Computed values

- BTe (space group P-3m1, trigonal): rVV10 lowest optical phonon at the zone centre (negative if imaginary) 91.09 cm⁻¹
- half-Heusler NbIrGe (space group F-43m, cubic): HSE lowest optical phonon at the zone centre (negative if imaginary) 207.3 cm⁻¹
- cubic MgTi<sub>2</sub>O<sub>4</sub>, (110) in-plane biaxial strain of +3%: HSE lowest optical phonon at the zone centre (negative if imaginary) -211.9 cm⁻¹
- Zn<sub>3</sub>Ga<sub>3</sub>Te<sub>2</sub>SeI<sub>3</sub> (space group P31m, trigonal), using the Hg<sub>3</sub>Ga<sub>3</sub>Te<sub>2</sub>SeI<sub>3</sub> cell parameters: r²SCAN+D3(BJ) lowest optical phonon at the zone centre (negative if imaginary) 44.35 cm⁻¹
- Cs2Sr2PBi (space group P4mm): GGA-PBEsol lowest optical phonon at the zone centre (negative if imaginary) 24.22 cm⁻¹
- Co3N (space group P6322), -2.25% biaxial strain in the (11-20) plane, other dimensions held: PET-OMat-S (machine-learned potential) lowest optical phonon at the zone centre (negative if imaginary) 147.6 cm⁻¹
- Rb<sub>2</sub>Mg<sub>2</sub>SbBi (space group P4mm, tetragonal): r²SCAN lowest optical phonon at the zone centre (negative if imaginary) 58.76 cm⁻¹, mean lattice thermal conductivity at 300 K 2.638 W/(m K), lattice thermal conductivity across the c axis at 300 K 3.480 W/(m K), lattice thermal conductivity along the c axis at 300 K 0.954 W/(m K), mean lattice thermal conductivity at 300 K with a single isotope of each element 2.699 W/(m K)
- ordered Sn<sub>0.5</sub>Ge<sub>0.25</sub>Si<sub>0.25</sub> (space group C2, monoclinic), +2.4% strain applied along the [100] axis: PET-OMat-S (machine-learned potential) lowest optical phonon at the zone centre (negative if imaginary) 55.46 cm⁻¹
- ZnInAsSe (space group R3m): PET-OMAD-S (machine-learned potential) lowest optical phonon at the zone centre (negative if imaginary) 45.01 cm⁻¹
- Ga<sub>3</sub>SbN<sub>3</sub>As (space group P3m1, trigonal): HSE lowest optical phonon at the zone centre (negative if imaginary) 36.21 cm⁻¹
- Y6C3Se2S (space group C2/m), at 1.5 GPa: r²SCAN lowest optical phonon at the zone centre (negative if imaginary) 125.9 cm⁻¹
- Co8N (space group Fm-3m): MACE-MPA-0 (machine-learned potential) lowest optical phonon at the zone centre (negative if imaginary) 104.0 cm⁻¹
- SrSn<sub>2</sub>Ge<sub>2</sub> (space group P-3m1, trigonal): WC lowest optical phonon at the zone centre (negative if imaginary) 69.34 cm⁻¹
- ZrReS<sub>2</sub>Te<sub>2</sub> (space group P3m1, trigonal): r²SCAN+rVV10 lowest optical phonon at the zone centre (negative if imaginary) 22.72 cm⁻¹
- Mg<sub>3</sub>Cu<sub>4</sub>S<sub>5</sub>Se<sub>2</sub> (space group R3m, rhombohedral): GGA-PBEsol lowest optical phonon at the zone centre (negative if imaginary) 15.91 cm⁻¹
- monoclinic WO3 (space group P21/c), +3% uniaxial strain along [010], other dimensions held: GGA-PBEsol lowest optical phonon at the zone centre (negative if imaginary) 48.67 cm⁻¹